r2SCAN+U predicts that MnBaF6 (space group R-3m) has a B_0 of 60 GPa.
r2SCAN predicts that Y2O5C (space group Ama2) has an energy above the hull (EAH) of 34 meV atom⁻¹, an E_coh per atom of 6.81 eV/atom and a mass per unit volume of 4.62 g/cc.
r2SCAN gives ordered NaHg0.5Cd0.5F4 (space group P-1) a mean atoms-in-molecules (AIM) basin volume for Na of 8.0 Å³, a mean atoms-in-molecules (AIM) basin volume for Hg of 15.4 Å³, a mean atoms-in-molecules (AIM) basin volume for Cd of 13.4 Å³ and a mean atoms-in-molecules (AIM) basin volume for F of 14.3 Å³.
r2SCAN predicts that Ag2LiGe (space group Fm-3m) has an interband ε_2 averaged over 800–2500 nm of 20.
r2SCAN+rVV10 gives BiSc2Sb (space group P63/mmc) a lightness in the CIE L*a*b* color space of 74, an a* coordinate in CIELAB color space of -3, a b* of 0.00 and a metric chroma C*_ab of 3.
r2SCAN predicts that SnPd2Ti2 (space group R-3m) has a minimum Ti–Pd interatomic distance of 2.71 Å and a minimum Pd–Sn interatomic distance of 2.78 Å.
r2SCAN gives TaLa5N6 (space group C2/m) an unscreened Drude plasma energy of 3.55 eV, a minimum principal-axis bare plasma energy ħω_p,min of 3.29 eV, an energy of the lowest plasmon mode of 1.47 eV, a transparency bandwidth above the plasmon resonance of 0.18 eV, an opaque-surface solar absorptance α_sol of 65 % and a daylight transmittance of a 10 nm film of 66 %.
r2SCAN+rVV10 shifted to the HSE06 gap gives C24H30N8O6S2 (space group P-1) an index of refraction at 18° to the b-axis for a wavelength of 589 nm of 1.63, a n(589 nm) at 35° from the a axis of 1.79 and a refractive index at 589 nm at 34° to the c axis of 2.30.
r2SCAN+rVV10 predicts that Sr2LaInSe5 (space group Cmc21) has an enthalpy of formation of -1.9 eV/atom.
r2SCAN gives AuRh2Zr (space group P4/mmm) an ε_2^inter(3 eV) of 34 and an ε_2^inter(5 eV) of 8.3.
r2SCAN predicts that Pt5Rh6V (space group Cmmm) has a worst-axis ρ_0λ of 8.48 ×10⁻¹⁶ Ω m².
r2SCAN gives Sr2NiSi3 (space group Pmm2) a reflectance at 450 nm of 42 %, a reflectance at 550 nm of 36 %, a reflectance at 633 nm of 40 % and a reflectance at 650 nm of 42 %.
r2SCAN gives PtRh2Fe (space group I-4m2) an avg. Bader charge (Fe) of 0.84 e, an avg. Bader charge (Rh) of -0.12 e and an avg. Bader charge (Pt) of -0.60 e.
r2SCAN predicts that Pt2MnHf (space group P4/mmm) has a plasma energy of 2.48 eV, a √⟨v_F²⟩ of 3.41 ×10⁵ m/s, a ρ_0λ product of 30.1 ×10⁻¹⁶ Ω m², a lowest free-carrier plasma energy of 2.46 eV, a Drude plasma energy (maximum over directions) of 2.48 eV and a ρ_0λ along the best axis of 28.8 ×10⁻¹⁶ Ω m².
r2SCAN+rVV10 gives Ca2AuSb (space group Fm-3m) an electron occupation of the 5d subshell per gold atom of 9.9, a mean energy of the filled gold 5d states measured from the valence band edge of -4.51 eV, an electron occupation of the 5s subshell per antimony atom of 1.8, a mean energy of the filled antimony 5s states measured from the valence band edge of -9.55 eV, an electron occupation of the 5p subshell per antimony atom of 4.7 and a mean energy of the filled antimony 5p states measured from the valence band edge of -2.54 eV.
r2SCAN+rVV10 gives PaHICl (space group R3m) an opaque-surface solar absorptance α_sol of 76 %, a daylight transmittance of a 10 nm film of 91 %, a hyperbolic bandwidth of 0.17 eV and an interband ε_2 averaged over 800–2500 nm of 8.6.
r2SCAN shifted to the HSE06 gap predicts that Ca2Zr7O16 (space group R-3) has a direct absorption edge (α = 1 μm⁻¹) of 5.80 eV, a computed absorption onset energy minus bandgap of 0.31 eV, a direct absorption edge (α = 10 μm⁻¹) of 6.14 eV, a 589 nm absorption coefficient due to k-conserving transitions of 0.00 per μm and an ideal solar conversion efficiency of a 0.5 micron thick PV cell without phonon-assisted absorption of 0.0 %.
r2SCAN gives Ti2MnLi3Se6 (space group P-1) a magnitude of e²qQ/h at the Ti site of 14.7 MHz and a frequency of the uppermost Ti NQR line of 2.87 MHz.
r2SCAN gives ThOs2Si2 (space group I4/mmm) a worst-axis ρ_0λ of 20.1 ×10⁻¹⁶ Ω m².
r2SCAN predicts that TaTiSi2Sb2 (space group P4mm) has an interband ε_2 averaged over 800–2500 nm of 17.
r2SCAN gives Sc4AuTeSe2 (space group P2/m) a plasma energy of 2.86 eV, a √⟨v_F²⟩ of 3.52 ×10⁵ m/s, a ρ_0λ product of 22.5 ×10⁻¹⁶ Ω m², a lowest free-carrier plasma energy of 2.31 eV, a Drude plasma energy (maximum over directions) of 3.17 eV and a ρ_0λ along the best axis of 18.4 ×10⁻¹⁶ Ω m².
r2SCAN predicts that Ni2ErP2 (space group I4/mmm) has a reflectance at 450 nm of 44 %, a reflectance at 550 nm of 43 %, a reflectance at 633 nm of 48 % and a reflectance at 650 nm of 49 %.
r2SCAN+U predicts that Ti2MnMgO6 (space group R3) has a dE_g/dP of -20.0 meV/GPa, a computed ∂E_g/∂(ln V) of 3.47 eV, a computed direct band gap deformation potential ∂E_g,dir/∂ln V of 3.45 eV, a volume scaling exponent of the magnetic moment of 0.08 and an incompressibility K of 174 GPa.
r2SCAN predicts that Nb3ZrO6 (space group R-3) has a V_zz(Zr) of 5.07 ×10²¹ V/m², a (V_xx − V_yy)/V_zz at the Zr site of 0.00, a magnitude of e²qQ/h at the Zr site of 21.6 MHz, a frequency of the uppermost Zr NQR line of 6.47 MHz, a V_zz(Nb) of 5.02 ×10²¹ V/m² and a (V_xx − V_yy)/V_zz at the Nb site of 0.46.